Computed values

Task: estimate the r2SCAN result for CaMgLaAg (space group F-43m).
Answer: D(E) averaged from about 0.2 eV below to about 0.2 eV above EF 0.776 states/eV per atom, average vF 3.709 10⁵ m/s, Drude ħω_p (rms average over x, y and z) 3.153 eV and product of resistivity and electron mean free path, averaged over directions 22.37 10⁻¹⁶ Ω m²

Task: estimate the LDA result for Ca₂Ir₂GaSi (space group P4mm).
Answer: E_form -0.79 eV/atom

Task: estimate the PBEsol result for c-Zr3N4 (space group I-43d) (remark: without LO-TO splitting).
Answer: maximum zone-center phonon frequency (no LO-TO splitting) 651 cm-1

Task: estimate the HSE06 result for Nb2TiNi (space group P4mm) (remark: doubtful: it includes the strain energy of another functional's geometry).
Answer: E_form -0.06 eV/atom

Task: estimate the PBEsol result for Hf₂Zr₂O (space group P3̄m1).
Answer: average volume per atom 18.2 Å3/atom

Task: estimate the r2SCAN result for In4S3 (space group R-3m) (remark: doubtful).
Answer: D(E) averaged from about 0.2 eV below to about 0.2 eV above EF 0.358 states/eV per atom

Q: What does LAK give for MoTaAlC (space group P-6m2)?
A: The calculated band-gap energy is 0.00 eV.

Q: What does PET-OMAD-S (machine-learned potential) give for AuAg2Zn (space group P4/mmm)?
A: The elastic modulus C44 is 44.56 GPa, the Poisson's ratio from the Hill-averaged bulk and shear moduli is 0.363, the polycrystalline longitudinal sound velocity is 3.685 km/s, the transverse acoustic velocity vT in polycrystalline form is 1.710 km/s and the θD^el is 227.9 K.

Q: What does r2SCAN give for La₆In₂NO (space group Fm3̄m)?
A: The lowest Γ-point phonon frequency excluding acoustic modes (imaginary reported as negative) is 49.61 cm-1.

Task: estimate the HSE06 result for ordered W₀.₂₅Mo₀.₇₅Ru (space group P6̄m2).
Answer: D(E) averaged from about 0.2 eV below to about 0.2 eV above EF 0.628 states/eV per atom, Hill-averaged shear modulus GH 129.3 GPa, VRH Young's modulus 342.0 GPa, elastic modulus C11 494.3 GPa, elastic modulus C12 295.8 GPa and elastic modulus C13 174.5 GPa

Q: What does WC give for LiScIrAs (space group F4̄3m)?
A: The average volume per atom is 14.8 Å3/atom.

Task: estimate the PBEsol result for WVSiGe₃ (space group Amm2).
Answer: lowest Γ-point phonon frequency excluding acoustic modes (imaginary reported as negative) 134.4 cm-1, electron-phonon coupling constant λ 0.199 and electron mean free path at 300 K 10.78 nm

Task: estimate the GFN1-xTB (tight binding) result for Ge₆SiC (space group P3m1) ((0001)-plane biaxial strain: +0.75%).
Answer: lowest Γ-point phonon frequency excluding acoustic modes (imaginary reported as negative) 42.94 cm-1

Task: estimate the r2SCAN result for Al₃PAs₂ (space group I4̄m2) (remark: doubtful: two programs disagree under PBEsol).
Answer: lattice thermal conductivity κL along c at 300 K 46.27 W/m·K

Q: What does r2SCAN give for In2Al5P3As4 (space group R3m) (-4.5% uniaxial strain along [0001])?
A: The εs is 10.6.

Q: What does PBEsol give for ordered CdS₀.₂Se₀.₄Te₀.₄ (space group R3m) (remark: without LO-TO splitting)?
A: The maximum zone-center phonon frequency (no LO-TO splitting) is 269 cm-1.

Task: estimate the r2SCAN+rVV10 result for In₂CoNiSb₂ (space group R3m) ((101̄0)-plane biaxial strain: +1%).
Answer: average volume per atom 19.6 Å3/atom

Task: estimate the DD-r2SCANH result for Ba₂SH₂ (space group P3̄m1).
Answer: calculated band-gap energy 3.94 eV

Task: estimate the PBEsol result for ordered Ga₀.₄Al₀.₆As (space group Cm) (remark: without LO-TO splitting).
Answer: maximum zone-center phonon frequency (no LO-TO splitting) 363 cm-1

Q: What does rVV10 give for CaN₂Cl₂ (space group C2/m) (+2.4% equibiaxial strain in (001), other strain components zero)?
A: The energy relative to the unstrained structure is 3.524 meV atom⁻¹ and the average in-plane normal stress (+ tensile, − compressive) is 0.876 GPa.

Q: What does PBEsol give for ZnGa₂SnN₄ (space group Pmm2)?
A: The average volume per atom is 12.4 Å3/atom.

Task: estimate the r2SCAN+D3(BJ) result for PtPdSe₄ (space group C2/m) ((100)-plane biaxial strain: +0.75%).
Answer: lowest Γ-point phonon frequency excluding acoustic modes (imaginary reported as negative) 89.59 cm-1

Q: What does r2SCAN give for CsScCdI₆ (space group P312)?
A: The density is 3.975 g/cm³, the mean distance to the closest neighbouring atom is 3.022 Å, the a-axis length is 7.597 Å, the c is 8.791 Å and the mean distance between the iodine site and the 2 closest atoms is 2.952 Å.

Q: What does vdW-DF-cx give for Cd₄SeO₃ (space group P4̄3m)?
A: The E_form is -0.96 eV/atom.

Task: estimate the HISS result for NaFeTiS4 (space group Cm) (at 2.5 GPa).
Answer: average volume per atom 18.6 Å3/atom

Task: estimate the PBEsol result for ordered Ge₀.₅SiSn₀.₅C (space group P3m1) (+5.4% shear, axes [11̄00] and [112̄0]) (remark: doubtful: the k-mesh, or the interpolation on it, may be too coarse).
Answer: electron-phonon coupling constant λ 0.349

Task: estimate the r2SCAN+D3(BJ)-ATM result for ordered In₀.₂Ga₀.₈Sb₀.₄P₀.₆ (space group Cm).
Answer: E_form -0.32 eV/atom

Q: What does PBEsol give for TaAu4 (space group I4/m)?
A: The elastic modulus C33 is 234.8 GPa, the elastic modulus C44 is 35.78 GPa, the Poisson's ratio from the Hill-averaged bulk and shear moduli is 0.426, the polycrystalline longitudinal sound velocity is 3.544 km/s, the transverse acoustic velocity vT in polycrystalline form is 1.269 km/s and the θD^el is 167.2 K.

Task: estimate the HSE06 result for ordered Mg₀.₄Cd₀.₆S₀.₈Se₀.₂ (space group R3m) (+1.5% equibiaxial strain in (101̄0), other strain components zero).
Answer: calculated lowest direct bandgap 1.984 eV, energy relative to the unstrained structure 4.416 meV atom⁻¹ and average in-plane normal stress (+ tensile, − compressive) 1.830 GPa

Q: What does HSE06 give for SrB₂PtO₆ (space group R3̄) (external pressure of 6 GPa)?
A: The calculated band-gap energy is 4.13 eV.

Task: estimate the LAK result for Ti₂MoNi (space group Fm3̄m) (in the unit cell of Ti₂MoAl).
Answer: calculated band-gap energy 0.00 eV

Q: What does r2SCAN+D3(BJ) give for ThOHF (space group R3̄m)?
A: The harmonic mean of the directional hole effective masses is 1.221 m₀.